Simulation summary

When gaseous IrCl2Br (name: bromodichloroiridium) is calculated with binary-encounter-Bethe (BEB) theory on Hartree-Fock orbitals with an ωB97M-V threshold (remark: not checked against measurements; Hartree-Fock's electronic state may differ from DFT's), the total electron impact ionisation cross-section at 70 eV is 14.2 Å², the total electron impact ionisation cross-section at 100 eV is 13.8 Å², the total electron impact ionisation cross-section at 200 eV is 10.9 Å², the total electron impact ionisation cross-section at 500 eV is 6.36 Å² and the total electron impact ionisation cross-section at 1000 eV is 3.85 Å². We ran binary-encounter-Bethe (BEB) theory on Hartree-Fock orbitals with an ωB97M-V threshold on gaseous AsH2(NH2) (name: aminoarsine) (remark: not checked against measurements) and found that its total electron impact ionisation cross-section at 70 eV is 7.19 Å², its total electron impact ionisation cross-section at 100 eV is 6.82 Å², its total electron impact ionisation cross-section at 200 eV is 5.22 Å², its total electron impact ionisation cross-section at 500 eV is 2.98 Å² and its total electron impact ionisation cross-section at 1000 eV is 1.78 Å². When gaseous SiFI2 (name: fluorodiiodosilyl radical) is calculated with binary-encounter-Bethe (BEB) theory on Hartree-Fock orbitals with an ωB97M-V threshold (remark: not checked against measurements), the total electron impact ionisation cross-section at 70 eV is 13.4 Å², the total electron impact ionisation cross-section at 100 eV is 12.5 Å², the total electron impact ionisation cross-section at 200 eV is 9.35 Å², the total electron impact ionisation cross-section at 500 eV is 5.28 Å² and the total electron impact ionisation cross-section at 1000 eV is 3.15 Å². When gaseous AlBr3(PMe3) (name: tribromo(trimethylphosphine)aluminium) is calculated with binary-encounter-Bethe (BEB) theory on Hartree-Fock orbitals with an ωB97M-V threshold (remark: not checked against measurements), the total electron impact ionisation cross-section at 70 eV is 26.2 Å², the total electron impact ionisation cross-section at 100 eV is 24.7 Å², the total electron impact ionisation cross-section at 200 eV is 18.7 Å², the total electron impact ionisation cross-section at 500 eV is 10.5 Å² and the total electron impact ionisation cross-section at 1000 eV is 6.29 Å². We ran binary-encounter-Bethe (BEB) theory on Hartree-Fock orbitals with an ωB97M-V threshold on gaseous C6H5Cl (name: chlorobenzene) (remark: not checked against measurements) and found that its total electron impact ionisation cross-section at 70 eV is 15.1 Å², its total electron impact ionisation cross-section at 100 eV is 14.7 Å², its total electron impact ionisation cross-section at 200 eV is 11.6 Å², its total electron impact ionisation cross-section at 500 eV is 6.78 Å² and its total electron impact ionisation cross-section at 1000 eV is 4.11 Å². When gaseous AsHBr2 (name: dibromoarsine) is calculated with binary-encounter-Bethe (BEB) theory on Hartree-Fock orbitals with an ωB97M-V threshold (remark: not checked against measurements), the total electron impact ionisation cross-section at 70 eV is 11.9 Å², the total electron impact ionisation cross-section at 100 eV is 11.1 Å², the total electron impact ionisation cross-section at 200 eV is 8.20 Å², the total electron impact ionisation cross-section at 500 eV is 4.55 Å² and the total electron impact ionisation cross-section at 1000 eV is 2.69 Å². When gaseous WCl2(NH2) (name: amidodichlorotungsten) is calculated with binary-encounter-Bethe (BEB) theory on Hartree-Fock orbitals with an ωB97M-V threshold (remark: not checked against measurements; Hartree-Fock's electronic state may differ from DFT's), the total electron impact ionisation cross-section at 70 eV is 13.5 Å², the total electron impact ionisation cross-section at 100 eV is 13.0 Å², the total electron impact ionisation cross-section at 200 eV is 10.3 Å², the total electron impact ionisation cross-section at 500 eV is 5.99 Å² and the total electron impact ionisation cross-section at 1000 eV is 3.63 Å². When gaseous P(O)H2 (name: dihydridooxophosphorus) is calculated with binary-encounter-Bethe (BEB) theory on Hartree-Fock orbitals with an ωB97M-V threshold (remark: not checked against measurements), the total electron impact ionisation cross-section at 70 eV is 5.13 Å², the total electron impact ionisation cross-section at 100 eV is 5.05 Å², the total electron impact ionisation cross-section at 200 eV is 4.08 Å², the total electron impact ionisation cross-section at 500 eV is 2.42 Å² and the total electron impact ionisation cross-section at 1000 eV is 1.47 Å². We ran binary-encounter-Bethe (BEB) theory on Hartree-Fock orbitals with an ωB97M-V threshold on gaseous GeCl2(NHMe2) (name: dichloro(dimethylamine)germanium) (remark: not checked against measurements) and found that its total electron impact ionisation cross-section at 70 eV is 17.4 Å², its total electron impact ionisation cross-section at 100 eV is 16.7 Å², its total electron impact ionisation cross-section at 200 eV is 13.0 Å², its total electron impact ionisation cross-section at 500 eV is 7.46 Å² and its total electron impact ionisation cross-section at 1000 eV is 4.48 Å². We ran binary-encounter-Bethe (BEB) theory on Hartree-Fock orbitals with an ωB97M-V threshold on gaseous GeH3(OtBu) (name: (tert-butoxy)germane) (remark: not checked against measurements) and found that its total electron impact ionisation cross-section at 70 eV is 16.0 Å², its total electron impact ionisation cross-section at 100 eV is 15.7 Å², its total electron impact ionisation cross-section at 200 eV is 12.5 Å², its total electron impact ionisation cross-section at 500 eV is 7.31 Å² and its total electron impact ionisation cross-section at 1000 eV is 4.42 Å². When gaseous InCl2(Me-amd) (name: dichloro(N,N'-dimethylacetamidinato)indium) is calculated with binary-encounter-Bethe (BEB) theory on Hartree-Fock orbitals with an ωB97M-V threshold (remark: not checked against measurements), the total electron impact ionisation cross-section at 70 eV is 22.8 Å², the total electron impact ionisation cross-section at 100 eV is 22.4 Å², the total electron impact ionisation cross-section at 200 eV is 18.1 Å², the total electron impact ionisation cross-section at 500 eV is 10.8 Å² and the total electron impact ionisation cross-section at 1000 eV is 6.63 Å². When gaseous BCl2(StBu) (name: (tert-butanethiolato)dichloroborane) is calculated with binary-encounter-Bethe (BEB) theory on Hartree-Fock orbitals with an ωB97M-V threshold (remark: not checked against measurements), the total electron impact ionisation cross-section at 70 eV is 21.1 Å², the total electron impact ionisation cross-section at 100 eV is 20.4 Å², the total electron impact ionisation cross-section at 200 eV is 16.0 Å², the total electron impact ionisation cross-section at 500 eV is 9.23 Å² and the total electron impact ionisation cross-section at 1000 eV is 5.56 Å². We ran binary-encounter-Bethe (BEB) theory on Hartree-Fock orbitals with an ωB97M-V threshold on gaseous Ge(NH2)4 (name: tetraaminogermane) (remark: not checked against measurements) and found that its total electron impact ionisation cross-section at 70 eV is 13.4 Å², its total electron impact ionisation cross-section at 100 eV is 13.1 Å², its total electron impact ionisation cross-section at 200 eV is 10.5 Å², its total electron impact ionisation cross-section at 500 eV is 6.22 Å² and its total electron impact ionisation cross-section at 1000 eV is 3.78 Å². When gaseous InH2(NHMe) (name: dihydrido(methylamido)indium) is calculated with binary-encounter-Bethe (BEB) theory on Hartree-Fock orbitals with an ωB97M-V threshold (remark: not checked against measurements), the total electron impact ionisation cross-section at 70 eV is 10.3 Å², the total electron impact ionisation cross-section at 100 eV is 10.0 Å², the total electron impact ionisation cross-section at 200 eV is 8.14 Å², the total electron impact ionisation cross-section at 500 eV is 4.92 Å² and the total electron impact ionisation cross-section at 1000 eV is 3.03 Å². We ran binary-encounter-Bethe (BEB) theory on Hartree-Fock orbitals with an ωB97M-V threshold on gaseous PbMe4 (name: tetramethyllead) (remark: not checked against measurements; too low, as an outer core shell is left out) and found that its total electron impact ionisation cross-section at 70 eV is 17.0 Å², its total electron impact ionisation cross-section at 100 eV is 16.1 Å², its total electron impact ionisation cross-section at 200 eV is 12.3 Å², its total electron impact ionisation cross-section at 500 eV is 7.00 Å² and its total electron impact ionisation cross-section at 1000 eV is 4.19 Å². We ran binary-encounter-Bethe (BEB) theory on Hartree-Fock orbitals with an ωB97M-V threshold on gaseous imidazole (remark: not checked against measurements) and found that its total electron impact ionisation cross-section at 70 eV is 9.75 Å², its total electron impact ionisation cross-section at 100 eV is 9.64 Å², its total electron impact ionisation cross-section at 200 eV is 7.82 Å², its total electron impact ionisation cross-section at 500 eV is 4.67 Å² and its total electron impact ionisation cross-section at 1000 eV is 2.85 Å². When gaseous MoO2(NMe2)2 (name: bis(dimethylamido)dioxomolybdenum) is calculated with binary-encounter-Bethe (BEB) theory on Hartree-Fock orbitals with an ωB97M-V threshold (remark: not checked against measurements; Hartree-Fock's electronic state may differ from DFT's), the total electron impact ionisation cross-section at 70 eV is 20.7 Å², the total electron impact ionisation cross-section at 100 eV is 20.8 Å², the total electron impact ionisation cross-section at 200 eV is 17.1 Å², the total electron impact ionisation cross-section at 500 eV is 10.4 Å² and the total electron impact ionisation cross-section at 1000 eV is 6.37 Å². We ran binary-encounter-Bethe (BEB) theory on Hartree-Fock orbitals with an ωB97M-V threshold on gaseous FeCl(CO)3 (name: tricarbonylchloroiron) (remark: not checked against measurements; Hartree-Fock's electronic state may differ from DFT's; a ground state's spin is unsure) and found that its total electron impact ionisation cross-section at 70 eV is 13.0 Å², its total electron impact ionisation cross-section at 100 eV is 13.4 Å², its total electron impact ionisation cross-section at 200 eV is 11.7 Å², its total electron impact ionisation cross-section at 500 eV is 7.47 Å² and its total electron impact ionisation cross-section at 1000 eV is 4.70 Å². We ran binary-encounter-Bethe (BEB) theory on Hartree-Fock orbitals with an ωB97M-V threshold on gaseous SnMe3(OAc) (name: (acetato)trimethyltin) (remark: not checked against measurements) and found that its total electron impact ionisation cross-section at 70 eV is 19.1 Å², its total electron impact ionisation cross-section at 100 eV is 18.8 Å², its total electron impact ionisation cross-section at 200 eV is 15.1 Å², its total electron impact ionisation cross-section at 500 eV is 8.92 Å² and its total electron impact ionisation cross-section at 1000 eV is 5.43 Å². We ran binary-encounter-Bethe (BEB) theory on Hartree-Fock orbitals with an ωB97M-V threshold on gaseous BCl2(NHtBu) (name: (tert-butylamino)dichloroborane) (remark: not checked against measurements) and found that its total electron impact ionisation cross-section at 70 eV is 19.7 Å², its total electron impact ionisation cross-section at 100 eV is 19.3 Å², its total electron impact ionisation cross-section at 200 eV is 15.3 Å², its total electron impact ionisation cross-section at 500 eV is 8.95 Å² and its total electron impact ionisation cross-section at 1000 eV is 5.41 Å². We ran binary-encounter-Bethe (BEB) theory on Hartree-Fock orbitals with an ωB97M-V threshold on gaseous NiMe2 (name: dimethylnickel) (remark: not checked against measurements; its ionization threshold is unsure; Hartree-Fock's electronic state may differ from DFT's; a ground state's spin is unsure) and found that its total electron impact ionisation cross-section at 70 eV is 9.30 Å², its total electron impact ionisation cross-section at 100 eV is 9.12 Å², its total electron impact ionisation cross-section at 200 eV is 7.49 Å², its total electron impact ionisation cross-section at 500 eV is 4.64 Å² and its total electron impact ionisation cross-section at 1000 eV is 2.90 Å². We ran binary-encounter-Bethe (BEB) theory on Hartree-Fock orbitals with an ωB97M-V threshold on gaseous SnHF2 (name: difluorohydridotin) (remark: not checked against measurements) and found that its total electron impact ionisation cross-section at 70 eV is 5.31 Å², its total electron impact ionisation cross-section at 100 eV is 5.43 Å², its total electron impact ionisation cross-section at 200 eV is 4.67 Å², its total electron impact ionisation cross-section at 500 eV is 2.94 Å² and its total electron impact ionisation cross-section at 1000 eV is 1.84 Å². We ran binary-encounter-Bethe (BEB) theory on Hartree-Fock orbitals with an ωB97M-V threshold on gaseous CBr (name: bromomethylidyne radical) (remark: not checked against measurements) and found that its total electron impact ionisation cross-section at 70 eV is 5.72 Å², its total electron impact ionisation cross-section at 100 eV is 5.43 Å², its total electron impact ionisation cross-section at 200 eV is 4.15 Å², its total electron impact ionisation cross-section at 500 eV is 2.36 Å² and its total electron impact ionisation cross-section at 1000 eV is 1.41 Å². We ran binary-encounter-Bethe (BEB) theory on Hartree-Fock orbitals with an ωB97M-V threshold on gaseous MoO2(OEt) (name: ethoxodioxomolybdenum) (remark: not checked against measurements; Hartree-Fock's electronic state may differ from DFT's) and found that its total electron impact ionisation cross-section at 70 eV is 12.4 Å², its total electron impact ionisation cross-section at 100 eV is 12.7 Å², its total electron impact ionisation cross-section at 200 eV is 10.8 Å², its total electron impact ionisation cross-section at 500 eV is 6.65 Å² and its total electron impact ionisation cross-section at 1000 eV is 4.12 Å².